First-principles data

Zr3Ga3Al2 (space group Pmmm), +1.5% biaxial strain in (100), no Poisson relaxation by HSE06 hybrid DFT => density of states within about 0.2 eV of the Fermi level 0.396 states/eV per atom, energy relative to the unstrained cell 5.665 meV/atom, mean in-plane stress, positive in tension 3.146 GPa
Ca2Ir4InSi3 (space group P-4m2) by N12-SX => density of states within about 0.2 eV of the Fermi level 0.274 states/eV per atom
In2Al2P3Sb (space group R3m), biaxially strained by -2% in the (11-20) plane by r2SCAN meta-GGA => density of states within about 0.2 eV of the Fermi level 0.046 states/eV per atom, energy relative to the unstrained cell 8.603 meV/atom, mean in-plane stress, positive in tension -2.777 GPa
FeCo5Ga4 (space group P4/mmm), biaxially strained by +1.6% in the (100) plane by r2SCAN meta-GGA => density of states within about 0.2 eV of the Fermi level 0.342 states/eV per atom, spin polarisation near the Fermi level 38.60 %, largest spin moment on one atom 2.990 μB
BaCuSn2 (space group Cmcm) by DFT-LDA => density of states within about 0.2 eV of the Fermi level 0.442 states/eV per atom
SnGeC4 (space group Cm) by r2SCAN meta-GGA => density of states within about 0.2 eV of the Fermi level 0.171 states/eV per atom
YNi4Cd (space group F-43m), -1% biaxial strain in the (001) plane by r2SCAN meta-GGA => density of states within about 0.2 eV of the Fermi level 0.655 states/eV per atom, energy relative to the unstrained cell 2.139 meV/atom, mean in-plane stress, positive in tension -2.304 GPa
V2MoNi (space group P4/mmm), at a pressure of 6 GPa by DFT-LDA => density of states within about 0.2 eV of the Fermi level 1.254 states/eV per atom, mean Fermi velocity 2.481 10⁵ m/s
Hf2Zr2Al3 (space group P6/mmm), biaxially strained by -1% in the (0001) plane by LAK => density of states within about 0.2 eV of the Fermi level 0.446 states/eV per atom
WRh3 (space group I4/mmm) by r2SCAN+rVV10 => density of states within about 0.2 eV of the Fermi level 0.653 states/eV per atom, energy relative to the P63/mmc structure 43.42 meV/atom
Ag2MoBr6 (space group R-3) by r2SCAN meta-GGA => density of states within about 0.2 eV of the Fermi level 0.556 states/eV per atom, spin polarisation near the Fermi level 96.34 %, largest spin moment on one atom 2.134 μB
GeSeTe (space group Immm), at a pressure of 1.5 GPa by r2SCAN+D3(BJ) => density of states within about 0.2 eV of the Fermi level 0.199 states/eV per atom
fluorite-type PtSn2 (space group Fm-3m), under +2.25% shear between [110] and [001] by rev-vdW-DF2 => density of states within about 0.2 eV of the Fermi level 0.378 states/eV per atom, mean Fermi velocity 8.671 10⁵ m/s, energy relative to the unstrained cell 1.045 meV/atom, shear stress 0.576 GPa
Ca8Co (space group Fm-3m), +0.75% [110] uniaxial strain by GGA-PBEsol (remark: doubtful) => density of states within about 0.2 eV of the Fermi level 0.783 states/eV per atom
Na5CuN2 (space group I4/mmm), +0.5% uniaxial strain along [001] by GGA-PBEsol => density of states within about 0.2 eV of the Fermi level 0.429 states/eV per atom, energy relative to the unstrained cell 0.135 meV/atom, uniaxial stress, positive in tension 0.546 GPa
Hf3NbCN2 (space group Imm2) by DFT-LDA => density of states within about 0.2 eV of the Fermi level 0.444 states/eV per atom
A15 Mo3Sn (space group Pm-3n) by DFT-LDA => density of states within about 0.2 eV of the Fermi level 0.530 states/eV per atom
ZnWN2 (space group P63mc), at 10 GPa by DFT-LDA => density of states within about 0.2 eV of the Fermi level 0.024 states/eV per atom
HgLi2AcBi2 (space group P-3m1) by r2SCAN meta-GGA => density of states within about 0.2 eV of the Fermi level 0.383 states/eV per atom
FeS (space group P-6m2), at 6 GPa by PBEsol+SOC (remark: not the ground state) => density of states within about 0.2 eV of the Fermi level 0.987 states/eV per atom, largest spin moment on one atom 1.867 μB, largest orbital moment on one atom, in size 0.039 μB [expt.: FeS (hexagonal) at ambient pressure: ordered moment 4 μB (for Fe, neutron diffraction)]
Ti2Nb2Ge3 (space group R-3m) by GGA-PBEsol => density of states within about 0.2 eV of the Fermi level 0.438 states/eV per atom
Re6IrCo (space group P4/mmm), at the lattice parameters of Mn6IrCo by OFR2 => density of states within about 0.2 eV of the Fermi level 0.614 states/eV per atom
SeO2 (space group P4_2/mnm) by rev-vdW-DF2 => density of states within about 0.2 eV of the Fermi level 0.040 states/eV per atom, shear modulus (Hill average) 60.72 GPa, Young's modulus (Hill average) 162.0 GPa, Poisson's ratio (Hill average) 0.334
AuS (space group P6_3/mmc) by DFT-LDA => density of states within about 0.2 eV of the Fermi level 0.664 states/eV per atom, mean Fermi velocity 4.901 10⁵ m/s
InBAsSb (space group P4/mmm) by OFR2 => density of states within about 0.2 eV of the Fermi level 0.486 states/eV per atom, mean Fermi velocity 9.522 10⁵ m/s
MgRh2CoC (space group P4/mmm) by LDA+SOC => density of states within about 0.2 eV of the Fermi level 0.849 states/eV per atom, largest spin moment on one atom 0.271 μB, largest orbital moment on one atom, in size 0.030 μB
TiCr5Al2 (space group P-4m2) by r2SCAN meta-GGA => density of states within about 0.2 eV of the Fermi level 0.698 states/eV per atom
CdAl8 (space group I4/mmm) by r2SCAN meta-GGA (remark: doubtful) => density of states within about 0.2 eV of the Fermi level 0.308 states/eV per atom
Mg2Nb2Sc (space group I4/mmm), at the lattice parameters of Mg2Hf2Sc by optPBE-vdW => density of states within about 0.2 eV of the Fermi level 0.864 states/eV per atom
BiSb3S3Te3 (space group Imm2), at a pressure of 6 GPa by r2SCAN meta-GGA => density of states within about 0.2 eV of the Fermi level 0.450 states/eV per atom
ScHfIrCo (space group F-43m), biaxially strained by -2% in the (110) plane by MS-PBEl => density of states within about 0.2 eV of the Fermi level 0.328 states/eV per atom, mean Fermi velocity 4.862 10⁵ m/s, spin polarisation near the Fermi level 63.84 %, largest spin moment on one atom 1.365 μB
SrCoCdGa2 (space group P4/mmm), at the lattice parameters of SrCoZnGa2 by optB88-vdW+SOC => density of states within about 0.2 eV of the Fermi level 0.717 states/eV per atom, largest spin moment on one atom 0.001 μB